First-principles data

formula, functional, Sc-Br distance (reacting bond in the first reactant) [Å], Sc-Br Mayer bond order (reacting bond in the first reactant), Hirshfeld charge on the Sc in the first reactant [e], B-H distance (reacting bond in the second reactant) [Å], B-H Mayer bond order (reacting bond in the second reactant), Hirshfeld charge on the B in the second reactant [e]
the gas-phase ligand exchange ScHBr2 + BH3 → ScH2Br + BH2Br, ωB97X-D3(BJ), 2.43, 1.06, 0.65, 1.20, 0.98, 0.18